Computed values

Ta6CN2 (No. 162), neutral missing Ta atom, supercell size: 27 atoms by r2SCAN meta-GGA => D(E) averaged from about 0.4 eV below to about 0.4 eV above EF 0.346 states/eV per atom
In2GaAlO6 (No. 187), neutral missing In atom, relative to the pure elements, supercell of 30 atoms by DFT (PBEsol) => formation enthalpy 8.9 eV
BP, ultrathin sheet by SCAN => CBM depth below vacuum 4.1 eV
SrAg2Si2 (No. 139), neutral Ag antisite on the Si site, supercell size: 25 atoms by DFT (PBE) => D(E) averaged from about 0.4 eV below to about 0.4 eV above EF 0.330 states/eV per atom